Simulation summary

PBEsol+DMFT at 600 K with a fixed double counting, paramagnetic predicts that Zr2VN3 (Immm) has a paramagnet's gap by DMFT of 0.0 eV, a largest instantaneous local moment along one axis by DMFT of 2.44 μB and a paramagnet's largest lasting local moment along one axis by DMFT of 1.99 μB. DFT (r2SCAN) gives BiInO3 (Pna21) a shear modulus of 48 GPa and a Young's modulus of 126 GPa. DFT (r2SCAN) predicts that Cu2GaAlTe4 (I-4) has a bulk modulus of 55 GPa. r2SCAN+rVV10 gives the CdMnTe2 (01-15) surface (R3m) (remark: may be polar) a surface energy of 0.53 J/m². DFT (r2SCAN) predicts that Cr2TiSe4 (Cm) has a calculated band gap of 0.00 eV. r2SCAN+U predicts that TlCu(CO3)(OH) (P63/m) has a bulk modulus of 29 GPa. DFT (r2SCAN) gives the (100) surface of Rb4As2S5 (Cc) a surface energy of 0.17 J/m². DFT (r2SCAN) predicts that Sr2Au3Ga5 (Ibam) has a bulk modulus of 73 GPa.